Simulation summary

crystal, symmetry, method, theoretical lowest direct bandgap [eV]
LiAgPb2Br6, R3, HSE06, 4.09